Relaxed structures from a DFT study of atomic H adsorbed on Si-terminated TaSi2(10-12) precovered with 7.9 N per nm²

They can include metastable forms and reference structures, such as a clean host or a free molecule. Learned potentials proposed many of the starting structures, and made any amorphous part.

A slab (HN12Si60Ta27), relaxed in rev-vdW-DF2 with the first 45 atoms held:
100
Lattice="14.3049 0 0 -4.6427 10.6756 0 0 0 22.5" pbc="T T F"
Si 10.787 1.638 6
Si 6.519 2.264 6.038
Si -0.298 5.197 6
Si 9.74 5.822 6.038
Si 2.923 8.755 6
Si -1.344 9.381 6.038
Si 13.721 0.529 6.488
Si 2.636 4.087 6.488
Si 5.857 7.646 6.488
Ta 8.317 0.564 6.88
Si 4.068 1.101 6.86
Ta 11.538 4.123 6.88
Si 7.289 4.66 6.86
Ta 0.454 7.681 6.88
Si 10.509 8.218 6.86
Ta 0.257 3.004 7.31
Ta 3.478 6.563 7.31
Ta 6.698 10.121 7.31
Ta 1.67 0.107 7.74
Ta 4.891 3.665 7.74
Ta 8.112 7.224 7.74
Si 9.069 3.049 7.759
Si -2.015 6.607 7.759
Si 1.205 10.166 7.759
Si 12.182 1.921 8.132
Si 1.098 5.48 8.132
Si 4.319 9.038 8.132
Si 6.761 2.045 8.581
Si 2.493 2.671 8.62
Si 9.981 5.604 8.581
Si 5.714 6.229 8.62
Si -1.103 9.162 8.581
Si 8.935 9.788 8.62
Si 9.695 0.936 9.069
Si -1.389 4.494 9.069
Si 1.831 8.053 9.069
Si 0.042 1.508 9.442
Si 3.263 5.067 9.442
Si 6.483 8.625 9.442
Ta 4.291 0.971 9.461
Ta 7.512 4.53 9.461
Ta 10.733 8.088 9.461
Ta 10.536 3.411 9.891
Ta -0.548 6.97 9.891
Ta 2.672 10.528 9.891
Si 5.065 3.495 10.33
Ta 0.863 4.05 10.314
Si 8.299 7.014 10.319
Si -2.805 10.56 10.291
Ta 11.942 0.531 10.385
Ta 4.061 7.66 10.378
Si 8.178 2.325 10.694
Si 11.378 5.854 10.656
Si 0.331 9.382 10.691
Si 2.772 2.488 11.202
Si 12.776 3.066 11.191
Si 5.939 6.006 11.197
Si 1.685 6.646 11.2
Si 9.189 9.604 11.21
Si 4.898 10.157 11.27
Si 5.706 1.425 11.542
Si 8.897 4.86 11.608
Si -2.107 8.437 11.6
Si 10.266 1.859 11.974
Si -0.791 5.419 11.986
Ta 0.418 1.371 12.08
Ta 3.503 4.982 12.055
Ta 6.836 8.443 12.064
Si 2.47 9.069 12.191
Ta 3.291 0.215 12.441
Ta 6.668 3.683 12.538
Ta 9.788 7.29 12.578
Ta 7.838 0.89 12.835
Ta 11.112 4.5 12.883
Si 1.117 4.198 12.989
Si 4.493 7.686 13.148
Ta -0.107 8.097 13.225
Si 12.491 0.515 13.311
Si 4.193 2.748 13.32
N 8.01 7.2 13.34
N 1.597 0.198 13.382
N 10.447 2.644 13.531
Si 6.646 6.163 13.594
Si 9.954 9.776 13.646
N 0.403 2.807 13.721
N 3.612 6.322 13.781
Si 1.882 6.354 13.764
N 6.789 9.912 13.768
N -0.122 9.971 13.842
N 7.729 2.778 13.909
N 10.885 6.263 13.914
Si 5.088 9.851 13.996
Si 5.448 0.731 14.066
Si 13.062 2.782 14.235
N 8.941 0.546 14.627
Si -1.871 5.979 14.581
Si 9.201 2.266 14.71
N 12.41 4.288 14.727
N -0.848 7.261 14.775
H 9.501 2.861 16.038

A slab (HN12Si60Ta27), relaxed in rev-vdW-DF2 with the first 45 atoms held:
100
Lattice="14.3049 0 0 -4.6427 10.6756 0 0 0 22.5" pbc="T T F"
Si 10.787 1.638 6
Si 6.519 2.264 6.038
Si -0.298 5.197 6
Si 9.74 5.822 6.038
Si 2.923 8.755 6
Si -1.344 9.381 6.038
Si 13.721 0.529 6.488
Si 2.636 4.087 6.488
Si 5.857 7.646 6.488
Ta 8.317 0.564 6.88
Si 4.068 1.101 6.86
Ta 11.538 4.123 6.88
Si 7.289 4.66 6.86
Ta 0.454 7.681 6.88
Si 10.509 8.218 6.86
Ta 0.257 3.004 7.31
Ta 3.478 6.563 7.31
Ta 6.698 10.121 7.31
Ta 1.67 0.107 7.74
Ta 4.891 3.665 7.74
Ta 8.112 7.224 7.74
Si 9.069 3.049 7.759
Si -2.015 6.607 7.759
Si 1.205 10.166 7.759
Si 12.182 1.921 8.132
Si 1.098 5.48 8.132
Si 4.319 9.038 8.132
Si 6.761 2.045 8.581
Si 2.493 2.671 8.62
Si 9.981 5.604 8.581
Si 5.714 6.229 8.62
Si -1.103 9.162 8.581
Si 8.935 9.788 8.62
Si 9.695 0.936 9.069
Si -1.389 4.494 9.069
Si 1.831 8.053 9.069
Si 0.042 1.508 9.442
Si 3.263 5.067 9.442
Si 6.483 8.625 9.442
Ta 4.291 0.971 9.461
Ta 7.512 4.53 9.461
Ta 10.733 8.088 9.461
Ta 10.536 3.411 9.891
Ta -0.548 6.97 9.891
Ta 2.672 10.528 9.891
Si 5.077 3.495 10.315
Ta 0.861 4.053 10.328
Si 8.293 7.021 10.318
Si -2.816 10.561 10.29
Ta 11.931 0.528 10.381
Ta 4.062 7.656 10.372
Si 11.399 5.856 10.643
Si 8.181 2.305 10.668
Si 0.348 9.378 10.668
Si 2.755 2.475 11.215
Si 12.776 3.077 11.187
Si 5.965 6.051 11.177
Si 1.704 6.621 11.193
Si 9.181 9.597 11.185
Si 4.885 10.171 11.278
Si 5.703 1.341 11.55
Si 8.956 4.893 11.575
Si -2.132 8.428 11.567
Si 10.266 1.89 11.994
Si -0.74 5.455 11.983
Ta 0.365 1.364 12.057
Ta 3.587 4.94 12.087
Ta 6.823 8.468 12.059
Si 2.451 9.062 12.188
Ta 3.263 0.161 12.454
Ta 6.657 3.724 12.587
Ta 9.808 7.295 12.569
Ta 7.818 0.929 12.86
Ta 11.165 4.533 12.913
Ta -0.003 8.08 12.936
Si 1.233 4.104 13.017
Si 4.478 7.716 13.159
Si 12.482 0.535 13.321
N 4.83 3.656 13.268
N 8.027 7.241 13.341
N 1.561 0.139 13.36
N 10.505 2.658 13.556
Si 6.665 6.232 13.626
Si 3.603 2.551 13.735
N 0.439 2.746 13.729
Si 9.9 9.767 13.657
Si 1.861 6.347 13.763
N 3.602 6.356 13.786
N 11.044 6.366 13.83
N 6.788 9.928 13.771
N 7.782 2.785 13.898
N -0.154 9.798 13.862
Si 5.088 9.867 14
Si 5.378 0.592 14.105
Si -1.186 2.78 14.28
Si -1.571 6.129 14.275
N 8.953 0.563 14.633
N -1.778 4.374 14.569
Si 9.242 2.279 14.713
H 9.524 2.87 16.047

A slab (N12Si60Ta27), relaxed in rev-vdW-DF2 with the first 45 atoms held:
99
Lattice="14.3049 0 0 -4.6427 10.6756 0 0 0 22.5" pbc="T T F"
Si 10.787 1.638 6
Si 6.519 2.264 6.038
Si -0.298 5.197 6
Si 9.74 5.822 6.038
Si 2.923 8.755 6
Si -1.344 9.381 6.038
Si 13.721 0.529 6.488
Si 2.636 4.087 6.488
Si 5.857 7.646 6.488
Ta 8.317 0.564 6.88
Si 4.068 1.101 6.86
Ta 11.538 4.123 6.88
Si 7.289 4.66 6.86
Ta 0.454 7.681 6.88
Si 10.509 8.218 6.86
Ta 0.257 3.004 7.31
Ta 3.478 6.563 7.31
Ta 6.698 10.121 7.31
Ta 1.67 0.107 7.74
Ta 4.891 3.665 7.74
Ta 8.112 7.224 7.74
Si 9.069 3.049 7.759
Si -2.015 6.607 7.759
Si 1.205 10.166 7.759
Si 12.182 1.921 8.132
Si 1.098 5.48 8.132
Si 4.319 9.038 8.132
Si 6.761 2.045 8.581
Si 2.493 2.671 8.62
Si 9.981 5.604 8.581
Si 5.714 6.229 8.62
Si -1.103 9.162 8.581
Si 8.935 9.788 8.62
Si 9.695 0.936 9.069
Si -1.389 4.494 9.069
Si 1.831 8.053 9.069
Si 0.042 1.508 9.442
Si 3.263 5.067 9.442
Si 6.483 8.625 9.442
Ta 4.291 0.971 9.461
Ta 7.512 4.53 9.461
Ta 10.733 8.088 9.461
Ta 10.536 3.411 9.891
Ta -0.548 6.97 9.891
Ta 2.672 10.528 9.891
Si 5.069 3.493 10.312
Ta 0.862 4.055 10.33
Si 8.289 7.024 10.32
Si -2.816 10.561 10.291
Ta 11.933 0.533 10.378
Ta 4.061 7.656 10.373
Si 11.397 5.855 10.645
Si 8.186 2.303 10.666
Si 0.343 9.382 10.667
Si 2.757 2.475 11.214
Si 12.776 3.08 11.183
Si 5.974 6.054 11.172
Si 1.698 6.622 11.196
Si 9.177 9.598 11.187
Si 4.902 10.178 11.25
Si 5.701 1.348 11.555
Si 8.953 4.897 11.573
Si -2.138 8.429 11.571
Si 10.274 1.882 11.994
Si -0.745 5.459 11.987
Ta 6.809 8.483 12.049
Ta 0.366 1.368 12.06
Ta 3.584 4.944 12.088
Si 2.433 9.056 12.175
Ta 3.264 0.166 12.456
Ta 6.627 3.748 12.574
Ta 9.795 7.297 12.573
Ta 7.833 0.95 12.909
Ta 11.158 4.532 12.918
Ta -0.006 8.085 12.935
Si 1.229 4.114 13.021
Si 4.471 7.718 13.16
Si 12.481 0.547 13.321
N 4.82 3.682 13.294
N 8.017 7.251 13.349
N 1.559 0.138 13.358
N 10.502 2.655 13.552
Si 6.651 6.249 13.633
Si 3.595 2.561 13.736
N 0.434 2.751 13.725
Si 9.898 9.769 13.659
Si 1.852 6.355 13.773
N 3.591 6.362 13.787
N 11.035 6.364 13.831
N 6.795 9.939 13.782
N 7.745 2.77 13.874
N -0.151 9.808 13.861
Si 5.107 9.847 14.024
Si 5.368 0.606 14.117
Si -1.184 2.782 14.298
Si -1.58 6.135 14.278
N 8.935 0.545 14.619
N -1.782 4.377 14.569
Si 9.229 2.297 14.745
